First-principles data

| Compound | Symmetry | System | Method | Surface formation energy [J/m2] |
|---|---|---|---|---|
| Ta3NbV | C2/m | (010) surface, 9.1 Å film | DFT-r2SCAN | 2.46 |